Computed values

| crystal | space group | case | functional | remark | result |
|---|---|---|---|---|---|
| polar orthorhombic (Pca21) ZrO2 with Sr on 3.12% of the cation sites and compensating vacancies on 1.56% of the O sites | - | (001) film at 0% biaxial strain, one quasi-random Zr31SrO63 cell | r²SCAN | not checked against measurements | a lattice parameter 5.297 Å; cell length b 5.078 Å; unit-cell parameter c 5.121 Å |
| rutile TiO₂ with 1 Ti replaced by Al and 1 O by F in a supercell of 8 formula units | - | lowest arrangement found, (001) film at 0% biaxial strain, space group Cm, the ideal rutile cell's axes a ≤ b | PBEsol | not checked against measurements | unit cell parameter a 4.583 Å; unit-cell dimension b 4.583 Å; c-axis length 2.935 Å; Vf.u. 30.81 Å³; largest departure of a unit-cell angle from 90° 1.0 ° |
| layered hexagonal (held flat) GaN with Zn on 16.7% of the cation sites and Si on 16.7% of the cation sites | - | stress-free, one quasi-random Ga32Zn8Si8N48 cell | LDA | not checked against measurements | a lattice parameter 3.254 Å; unit-cell parameter c 4.598 Å |
| Zn/Ti co-doped zinc-blende AlN (12.5% Zn and 12.5% Ti, as fractions of cation sites) | - | stress-free, one quasi-random Al36Zn6Ti6N48 cell | PBEsol | not checked against measurements | a lattice parameter 4.424 Å |
| wurtzite ZnO with 25% Ca on the cation sublattice | - | (0001) film at -3% biaxial strain, one quasi-random Zn36Ca12O48 cell | LDA | not checked against measurements | a lattice parameter 3.224 Å; unit-cell parameter c 5.375 Å |
| Li-Nb co-doped wurtzite GaN with 12.5% Li and 12.5% Nb on the cation sites | - | stress-free, one quasi-random Ga36Li6Nb6N48 cell | HSE06 | not checked against measurements | a lattice parameter 3.253 Å; unit-cell parameter c 5.109 Å |
| rs-AlN with 4.17 cation% Y | - | stress-free, one quasi-random Al46Y2N48 cell | PBEsol | not checked against measurements | a lattice parameter 4.093 Å |
| orthorhombic (oIII, Pca2_1) HfO₂ with 3.12% of its oxygen sites left vacant without charge compensation | - | (111) film at 0% biaxial strain, Hf32O62 cell | r²SCAN | not checked against measurements | a lattice parameter 5.243 Å; cell length b 5.028 Å; unit-cell parameter c 5.041 Å |
| wurtzite AlN with 33.3% Nd on the cation sublattice | - | stress-free, one quasi-random Al32Nd16N48 cell | PBEsol | not checked against measurements | a lattice parameter 3.370 Å; unit-cell parameter c 5.315 Å |
| Lu5NiPb3 | P63/mcm | - | r²SCAN | - | unit-cell parameter a 8.916 Å; c-axis length 6.537 Å |
| w-GaN | - | (0001) film at -2% biaxial strain | r²SCAN | not checked against measurements | a lattice parameter 3.120 Å; unit-cell parameter c 5.236 Å |
| TiO₂:Ge (rutile, 1 Ge_Ti in 8 f.u.) | - | (001) film at +2% biaxial strain, space group P-1, the ideal rutile cell's axes a ≤ b | r2SCAN+rVV10 | not checked against measurements | unit cell parameter a 4.655 Å; unit-cell dimension b 4.655 Å; c-axis length 2.912 Å; Vf.u. 31.55 Å³; largest departure of a unit-cell angle from 90° 0.2 ° |
| TiO₂:Zr (rutile, 1 Zr_Ti in 8 f.u.) | - | (101) film clamped to the lattice of RuO2, space group P-1, the ideal rutile cell's axes | PBEsol | not checked against measurements; for one orientation of the dopants | unit cell parameter a 4.632 Å; unit-cell dimension b 4.466 Å; c-axis length 2.999 Å; Vf.u. 31.00 Å³; largest departure of a unit-cell angle from 90° 1.9 ° |
| polar orthorhombic (Pca21) ZrO2 with Ba on 3.12% of the cation sites and Ta on 6.25% of the cation sites | - | stress-free, one quasi-random Zr29Ta2BaO64 cell | r²SCAN | not checked against measurements | a lattice parameter 5.304 Å; cell length b 5.088 Å; unit-cell parameter c 5.117 Å |
| random zinc-blende Cd0.917Zn0.083Te alloy | - | - | r²SCAN | - | a0 6.519 Å; mean Cd-Te bond length 2.837 Å; mean Te-Zn bond length 2.675 Å |
| wurtzite GaN with Zn on 16.7% of the cation sites and Ti on 16.7% of the cation sites | - | (0001) film at +2% biaxial strain, one quasi-random Ga32Zn8Ti8N48 cell | r2SCAN+rVV10 | not checked against measurements | a lattice parameter 3.274 Å; unit-cell parameter c 5.107 Å |
| ZrO₂ in the polar orthorhombic Pca2_1 structure with Y replacing 12.5% and Si replacing 6.25% of the cations, charge-balanced by vacancies on 3.12% of the O sites | - | stress-free, one quasi-random Zr26Y4Si2O62 cell | r2SCAN+rVV10 | not checked against measurements | a lattice parameter 5.251 Å; cell length b 5.095 Å; unit-cell parameter c 5.115 Å |
| rutile TiO₂ with 1 Ti replaced by Al and 1 O by Cl in a supercell of 16 formula units | - | lowest arrangement found, stress-free, space group Cm, the ideal rutile cell's axes a ≤ b | r2SCAN+rVV10 | not checked against measurements; the rutile cell can't hold a distortion that may lower it | unit cell parameter a 4.620 Å; unit-cell dimension b 4.620 Å; c-axis length 2.954 Å; Vf.u. 31.52 Å³; largest departure of a unit-cell angle from 90° 1.7 ° |
| perovskite SrTiO₃ with 1 Sr replaced by Cd in a supercell of 8 formula units | - | stress-free, space group C2, pseudocubic axes a ≤ b ≤ c | r2SCAN+rVV10 | not checked against measurements | unit cell parameter a 3.885 Å; unit-cell dimension b 3.885 Å; c-axis length 3.885 Å; Vf.u. 58.62 Å³; average bond angle at anions shared by neighboring octahedra 165.7 ° |
| Pca2₁ ZrO₂ with Ge on 3.12% and Ti on 3.12% of the cation sites | - | stress-free, one quasi-random Zr30GeTiO64 cell | HSE06 | not checked against measurements | a lattice parameter 5.292 Å; cell length b 5.039 Å; unit-cell parameter c 5.069 Å |
| h-BN-like Al₀.₈₃Sc₀.₁₇N with 16.7% In substitution on the cation sublattice, layers constrained to be planar | - | stress-free, one quasi-random Al32Sc8In8N48 cell | r2SCAN+rVV10 | not checked against measurements | a lattice parameter 3.429 Å; unit-cell parameter c 4.380 Å |
| charge-compensated wurtzite Ga₀.₇₅Sc₀.₂₅N with 4.17% of the cation sites and 4.17% of the N sites vacant | - | stress-free, one quasi-random Ga34Sc12N46 cell | r²SCAN | - | a lattice parameter 3.249 Å; unit-cell parameter c 5.232 Å |
| Ca-Zr co-doped wurtzite AlN with 16.7% Ca and 16.7% Zr on the cation sites | - | (0001) film at -2% biaxial strain, one quasi-random Al32Ca8Zr8N48 cell | r²SCAN | not checked against measurements | a lattice parameter 3.244 Å; unit-cell parameter c 5.264 Å |
| wurtzite AlN with Zn on 12.5% of the cation sites and Hf on 12.5% of the cation sites | - | stress-free, one quasi-random Al36Zn6Hf6N48 cell | LDA | not checked against measurements | a lattice parameter 3.173 Å; unit-cell parameter c 4.974 Å |